Simulation summary

the aqueous conversion of [CaF(OH)(H2O)5] (capped trigonal prismatic, singlet) to [CaF(OH)(H2O)5] (capped octahedral, singlet); ωB97M-V/SMD//B3LYP-D4 with 12 explicit outer waters and a learned potential's vibrations (remark: not checked against measurements; unsure by about 10 kJ/mol); standard Gibbs energy change at 25 °C: 17.0 kJ/mol
the aqueous conversion of [Ta(HPO4)(OH)4(H2O)]⁻ (octahedral, singlet, ligand bound by 1 phosphoryl O, protonated at phosphoryl O) to [Ta(H2PO4)(OH)5]⁻ (octahedral, singlet, ligand bound by 1 phosphoryl O, protonated at phosphoryl O ×2), balanced by liquid water; ligand, in any protonation state: phosphate; ωB97M-V/SMD//B3LYP-D4 with 12 explicit outer waters and a learned potential's vibrations (remark: not checked against measurements; unsure by about 10 kJ/mol); standard Gibbs energy change at 25 °C: 1.0 kJ/mol
the aqueous conversion of [Y(C3H2O4)(H2O)5]⁺ (capped trigonal prismatic, singlet, ligand bound by 2 carboxyl O) to [Y(C3H2O4)(H2O)7]⁺ (square antiprismatic, singlet, ligand bound by 1 carboxyl O), balanced by liquid water; ligand, in any protonation state: malonate; ωB97M-V/SMD//B3LYP-D4 with no outer waters (remark: not checked against measurements); standard Gibbs energy change at 25 °C: 14.0 kJ/mol
the aqueous conversion of [Zr(HPO4)(OH)3(H2O)2]⁻ (distorted octahedral, singlet, ligand bound by 1 phosphoryl O, protonated at phosphoryl O) to [Zr(H2PO4)(OH)4(H2O)]⁻ (octahedral, singlet, ligand bound by 1 phosphoryl O, protonated at phosphoryl O ×2), balanced by liquid water; ligand, in any protonation state: phosphate; PBE0-D3(BJ)/SMD//B3LYP-D4 with no outer waters (remark: not checked against measurements); standard Gibbs energy change at 25 °C: 10.6 kJ/mol
aqueous conversion of [Bi(NH3)5(H2O)2]³⁺ (distorted pentagonal bipyramidal, singlet) to [Bi(NH3)5]³⁺ (square pyramidal, singlet), water in the balanced reaction taken as liquid; ωB97M-V/SMD//B3LYP-D4 with no outer waters (remark: not checked against measurements); standard Gibbs energy change at 25 °C: -8.7 kJ/mol
aqueous conversion of [Ga(S2O3)(H2O)5]⁺ (octahedral, singlet, ligand bound by 1 S) to [Ga(S2O3)(H2O)4]⁺ (octahedral, singlet, ligand bound by 1 S and 1 sulfuryl O), balanced by liquid water; ligand, in any protonation state: thiosulfate; LC-ωPBE-D3(BJ)/SMD//B3LYP-D4 with no outer waters (remark: not checked against measurements); standard Gibbs energy change at 25 °C: 3.7 kJ/mol
aqueous conversion of [MoO2(C3H3O4)(OH)(H2O)] (distorted octahedral, singlet, ligand bound by 2 carboxyl O, protonated at carboxyl O) to [MoO2(C3H3O4)(OH)(H2O)2] (octahedral, singlet, ligand bound by 1 carboxyl O, protonated at carboxyl O), balanced by liquid water; ligand, in any protonation state: malonate; ωB97M-V/SMD//B3LYP-D4 with no outer waters (remark: not checked against measurements); standard Gibbs energy change at 25 °C: 3.3 kJ/mol
aqueous conversion of [NbOF2(OH)3]²⁻ (octahedral, singlet) to [NbO2F2(OH)]²⁻ (trigonal bipyramidal, singlet), water in the balanced reaction taken as liquid; LC-ωPBE-D3(BJ)/SMD//B3LYP-D4 with no outer waters (remark: not checked against measurements); standard Gibbs energy change at 25 °C: 7.7 kJ/mol
the aqueous conversion of [Zr(C3H3O4)(OH)(H2O)5]²⁺ (dodecahedral, singlet, ligand bound by 2 carboxyl O, protonated at carboxyl O) to [Zr(C3H3O4)(OH)(H2O)5]²⁺ (capped octahedral, singlet, ligand bound by 1 carboxyl O, protonated at carboxyl O), ligand, in any protonation state: malonate; PBE0-D3(BJ)/SMD//B3LYP-D4 with no outer waters (remark: not checked against measurements); standard Gibbs energy change at 25 °C: 0.3 kJ/mol
aqueous conversion of [SbCl3(H2O)] (seesaw, singlet) to [SbCl3(H2O)2] (square pyramidal, singlet), water in the balanced reaction taken as liquid; PBE0-D3(BJ)/SMD//B3LYP-D4 with no outer waters (remark: not checked against measurements); standard Gibbs energy change at 25 °C: 8.4 kJ/mol
aqueous conversion of [Co(H2O)6]³⁺ (octahedral, singlet) to [Co(H2O)6]³⁺ (octahedral, quintet); PBE0-D3(BJ)/SMD//B3LYP-D4 with no outer waters (remark: not checked against measurements); standard Gibbs energy change at 25 °C: 7.3 kJ/mol
aqueous conversion of [Ba(C2H3O2)(H2O)7]⁺ (distorted dodecahedral, singlet, ligand bound by 1 carboxyl O) to [Ba(C2H3O2)(H2O)8]⁺ (capped square antiprismatic, singlet, ligand bound by 1 carboxyl O), balanced by liquid water; ligand, in any protonation state: acetate; LC-ωPBE-D3(BJ)/SMD//B3LYP-D4 with no outer waters (remark: not checked against measurements); standard Gibbs energy change at 25 °C: 14.6 kJ/mol
aqueous conversion of [BiCl2(OH)(H2O)2] (square pyramidal, singlet) to [BiCl2(OH)(H2O)3] (pentagonal pyramidal, singlet), water in the balanced reaction taken as liquid; ωB97M-V/SMD//B3LYP-D4 with 12 explicit outer waters and a learned potential's vibrations (remark: not checked against measurements; unsure by about 10 kJ/mol); standard Gibbs energy change at 25 °C: 7.0 kJ/mol
aqueous conversion of [In(C7H6N2)(OH)(H2O)4]²⁺ (octahedral, singlet, ligand bound by 1 ring N, protonated at ring N) to [In(C7H6N2)(OH)(H2O)3]²⁺ (trigonal bipyramidal, singlet, ligand bound by 1 ring N, protonated at ring N), balanced by liquid water; ligand, in any protonation state: benzimidazole; LC-ωPBE-D3(BJ)/SMD//B3LYP-D4 with no outer waters (remark: not checked against measurements); standard Gibbs energy change at 25 °C: 13.0 kJ/mol
aqueous-phase transformation of octahedral [GeF<sub>2</sub>(OH)<sub>2</sub>(H<sub>2</sub>O)<sub>2</sub>] into trigonal bipyramidal [GeF<sub>2</sub>(OH)<sub>2</sub>(H<sub>2</sub>O)] (both singlets), water in the balanced reaction taken as liquid; r2SCAN-D4/SMD//B3LYP-D4 with no outer waters (remark: not checked against measurements); standard Gibbs energy change at 25 °C: -14.3 kJ/mol
aqueous conversion of [Zn(C2H7NO)2(H2O)2]²⁺ (octahedral, singlet, ligand bound by 2 alcohol OH and 2 amine N, protonated at coordinated alcohol O ×2) to [Zn(C2H7NO)2(H2O)3]²⁺ (octahedral, singlet, ligand bound by 1 alcohol OH and 2 amine N, protonated at alcohol O and coordinated alcohol O), balanced by liquid water; ligand, in any protonation state: ethanolamine; ωB97M-V/SMD//B3LYP-D4 with 12 explicit outer waters and a learned potential's vibrations (remark: not checked against measurements; unsure by about 10 kJ/mol); standard Gibbs energy change at 25 °C: 1.0 kJ/mol
aqueous conversion of [MoO2(C3H4O3)(OH)(H2O)]⁻ (distorted octahedral, singlet, ligand bound by 1 alcohol O and 1 carboxyl O) to [MoO2(C3H4O3)(OH)]⁻ (trigonal bipyramidal, singlet, ligand bound by 1 alcohol O and 1 carboxyl O), balanced by liquid water; ligand, in any protonation state: L-lactate; ωB97M-V/SMD//B3LYP-D4 with no outer waters (remark: not checked against measurements); standard Gibbs energy change at 25 °C: -2.9 kJ/mol
aqueous conversion of [Fe(C3H2O4)(H2O)4] (octahedral, quintet, ligand bound by 2 carboxyl O) to [Fe(C3H2O4)(H2O)5] (octahedral, quintet, ligand bound by 1 carboxyl O), balanced by liquid water; ligand, in any protonation state: malonate; ωB97M-V/SMD//B3LYP-D4 with no outer waters (remark: not checked against measurements); standard Gibbs energy change at 25 °C: 22.3 kJ/mol
aqueous conversion of [Ce(OH)2(H2O)5]⁺ (distorted capped trigonal prismatic, doublet) to [Ce(OH)2(H2O)4]⁺ (octahedral, doublet), water in the balanced reaction taken as liquid; PBE0-D3(BJ)/SMD//B3LYP-D4 with no outer waters (remark: not checked against measurements); standard Gibbs energy change at 25 °C: -7.2 kJ/mol
aqueous conversion of [Mn(C2O4)(H2O)4] (octahedral, sextet, ligand bound by 2 carboxyl O) to [Mn(C2O4)(H2O)5] (pentagonal bipyramidal, sextet, ligand bound by 2 carboxyl O), balanced by liquid water; ligand, in any protonation state: oxalate; ωB97M-V/SMD//B3LYP-D4 with no outer waters (remark: not checked against measurements); standard Gibbs energy change at 25 °C: 18.8 kJ/mol
aqueous conversion of [Ta(NH2O)(OH)4(H2O)] (pentagonal bipyramidal, singlet, ligand bound by 1 O on N and 1 amine N) to [Ta(NH2OH)(OH)5] (octahedral, singlet, ligand bound by 1 O on N, protonated at amine N), balanced by liquid water; ligand, in any protonation state: hydroxylamine; ωB97M-V/SMD//B3LYP-D4 with 12 explicit outer waters and a learned potential's vibrations (remark: not checked against measurements; unsure by about 10 kJ/mol); standard Gibbs energy change at 25 °C: 9.0 kJ/mol
aqueous conversion of [In(C6H5O7)(OH)(H2O)2]⁻ (octahedral, singlet, ligand bound by 1 alcohol OH and 2 carboxyl O, protonated at coordinated alcohol O) to [In(C6H5O7)(OH)(H2O)3]⁻ (capped trigonal prismatic, singlet, ligand bound by 1 alcohol OH and 2 carboxyl O, protonated at coordinated alcohol O), balanced by liquid water; ligand, in any protonation state: citrate; ωB97M-V/SMD//B3LYP-D4 with 12 explicit outer waters and a learned potential's vibrations (remark: not checked against measurements; unsure by about 10 kJ/mol); standard Gibbs energy change at 25 °C: 18.0 kJ/mol
aqueous conversion of [FeCl(OH)(H2O)4] (octahedral, quintet) to [FeCl(OH)(H2O)3] (trigonal bipyramidal, quintet), water in the balanced reaction taken as liquid; ωB97M-V/SMD//B3LYP-D4 with no outer waters (remark: not checked against measurements); standard Gibbs energy change at 25 °C: -10.5 kJ/mol
the aqueous conversion of [SnF(H2O)5]³⁺ (octahedral, singlet) to [SnF(H2O)6]³⁺ (capped trigonal prismatic, singlet), balanced by liquid water; ωB97M-V/SMD//B3LYP-D4 with no outer waters (remark: not checked against measurements); standard Gibbs energy change at 25 °C: 7.7 kJ/mol